DFT results

* grain-boundary diffusion of O in the Σ9 (221)[1-10] symmetric tilt boundary of bcc Mo: DFT-PBEsol (remark: the same calculation in r2SCAN missed its lab check) sum of migration energy along [1-10] and any defect formation energy 1.47 eV, sum of migration energy along [11-4] and any defect formation energy 1.96 eV
* bare (0001)-oriented titanium surface, N atom (in H3N2; bonded to H and N, and to 3 Ti of the surface) of the adsorbed product of the step N2H4 → NHNH2* + H* (N2H4 dissociates at a bond to H), at a coverage of 0.84/nm²: PBEsol ΔSCF on r2SCAN+rVV10 geometries (remark: its lab check passed, but had no case like this; the product may have lower forms) BE(N 1s) relative to the Fermi edge with single-line experimental calibration 399.30 eV
* amorphous Ga2O3, O atom (of a hydroxyl; neighbours Ga at 1.83 Å (which has 4 O), Ga at 1.94 Å (4 O); H at 1.006 Å; 1.01 Å from the defect) at interstitial H (charge +1; as a hydroxyl; nearest metals Ga at 2.3 Å, Ga at 2.4 Å, Ga at 2.4 Å, Ga at 2.5 Å and Ga at 2.9 Å), 1 eV broadening, energy scale calibrated to ZnO's measured peak: r2SCAN with half a core hole (remark: such values missed their lab check; a learned potential made the glass) oxygen K-edge XAS onset (0.25 Mb cross-section threshold) 534.28 eV, O K-edge XAS intensity-weighted average energy (IWAE, 528–548 eV) 540.90 eV, O K-edge NEXAFS peak energy (sole peak) 540.7 eV
* trigonal FOY, oxygen-site arsenic: DFT-HSE06 (remark: a charge may not be stable; the host's gap may be too narrow; not checked against measurements) transition level ε(+/0) measured from the VBM 3.33 eV, transition level ε(+/0) measured down from the CBM 3.31 eV, transition level ε(0/-) measured from the VBM 3.38 eV, transition level ε(0/-) measured down from the CBM 3.26 eV
* wurtzite BeO [P63mc], F on O's site next to a vacancy of O, in its lowest form at each charge: DFT-HSE06 (remark: not checked against measurements) formation energy relative to the unstrained crystal at -1.5% hydrostatic volume strain, defect charge 0 32 meV, formation energy relative to the unstrained crystal at +1.5% hydrostatic volume strain, defect charge 0 -40 meV, change in defect formation energy at +2% biaxial strain in the (001) plane for charge state 0 -166 meV, strain-induced shift in formation energy for the lowest-energy defect orientation, uniaxial stress along [100], -1% strain, q = 0 -43 meV, strain-induced shift in formation energy for the lowest-energy defect orientation, uniaxial stress along [100], +1% strain, q = 0 -73 meV
* ordered Hf0.5Zr0.5O2 [Pc, #7], hafnium-site silicon next to hafnium-site strontium, polar orthorhombic phase, Hf and Zr in alternate (001) planes, charge -2, C1 symmetry, local vibrational mode: the 3rd highest of 3, mainly a stretch of O-Si: DFT-r2SCAN (remark: its lab check passed, but had no case like this; may lie within the host's longitudinal optical band) isotopic shift Δν in the harmonic approximation (³⁰Si relative to ²⁸Si at the Si atom of the defect) -6.8 1/cm, harmonic wavenumber shift Δν for ¹⁸O-for-¹⁶O substitution at one oxygen atom 1.67 Å from the defect's silicon -25.6 1/cm
* monoclinic ZrO2 [P21/c], N on O's site, on the O site with 3 Zr neighbours at a mean 2.09 Å, net spin 0 μB at charge +3 and 1 μB at charge +2, in a metastable form at charge +2: DFT-r2SCAN (remark: one charge is never the lowest (negative U); the spin is unsure; a lower electronic state was found; from an extrapolated curve; such values missed their lab check) relaxation energy in charge state +2, from the equilibrium geometry of charge state +3 3.64 eV
* amorphous multicomponent oxide with In, Ga and Zn cations in a mole ratio of 5:1:3, O atom (bonded to 2 In and 2 Zn at 1.99 to 2.27 Å) (the lower in coupling of 2 such), non-defective cell, melt-quench realization 5: DFT-r2SCAN (remark: such values missed their lab check; a learned potential made the glass) ¹⁷O quadrupole coupling constant (C_Q) -1.52 MHz, electric-field-gradient (EFG) asymmetry η 0.64
* θ-Al2O3 [C2/m], interstitial H next to interstitial H, charge +1, spin 1/2, about C1 symmetry: DFT-HSE06 (remark: this charge is never the stable one) total aluminum spin population 0.07 electrons, total hydrogen spin population 0.55 electrons, total oxygen spin population 0.38 electrons
* a 4-atom Nb cluster on TiN(111), with a full layer of O in the places of the next N, lowest form found, unreacted with the surface: RPBE (remark: the same calculation in r2SCAN+rVV10 missed its lab check; rests on an intact structure that is metastable against reacting with the surface; an idealized termination) Eb/n relative to isolated adatoms (positive = attractive) -0.11 eV, energy per metal atom referenced to the bulk phase of the metal 1.78 eV, cluster binding energy per atom with respect to atoms in vacuum (> 0 if bound) 4.60 eV
* 4H-CSi, silicon-site vanadium next to interstitial hydrogen, 4H polytype, charge -1, spin 1/2, on the hexagonal site of Si, about Cs symmetry, nucleus: C with 3 Si at 1.85 Å and 1 V at 2.07 Å, 2.07 Å from the atom with the most spin: DD-PBE0 on HSE06 geometries (remark: a mean over unlike nuclei or directions) isotropic ¹³C hyperfine coupling constant -12.1 MHz, dipolar ¹³C hyperfine coupling constant T (A∥ = a_iso + 2T) -1.42 MHz, ∫(ρ↑ − ρ↓) dV over the atom's Voronoi cell 0.008 electrons
* pristine GaAs (110) facet, surface Ga atom (bonded to 3 As, and to C of the adsorbate; 0.3 Å below the adsorbate-free surface's top heavy atom) beside intact adsorbed Pt(MeCp)Me3, at a coverage of 0.74/nm²: r2SCAN+rVV10 (remark: partly dissociated, with a bond stretched by over 18%) d_min(Ga–As) 2.46 Å, max. Ga-As bond distance 2.49 Å, interatomic distance of the Ga-C bond (substrate to adsorbate) 2.15 Å